| Crystal | Case | Functional | Remark | Nearest-neighbor distance of the projectile at t = 48.3 fs [Å] | Nearest-neighbor distance of the projectile at t = 63.7 fs [Å] | Nearest-neighbor distance of the projectile at t = 147.3 fs [Å] | Nearest-neighbor distance of the projectile at t = 272.7 fs [Å] | Nearest-neighbor distance of the projectile at t = 389.3 fs [Å] | Nearest-neighbor distance of the projectile at t = 457.5 fs [Å] |
|---|---|---|---|---|---|---|---|---|---|
| H-passivated 2×1 Si(100) surface with each dimer atom capped by a single H | one impact of a neutral 15 eV Ar atom, incident along the normal, on a line that passes 1.92 Å from Si 1.2 Å below the top and 0.14 Å from Si 2.5 Å below the top, slab at 0 K, depths below the host's highest atom, negative above it | r2SCAN molecular dynamics | one trajectory, not a mean | 1.85 | 2.15 | 3.16 | 2.44 | 2.97 | 2.97 |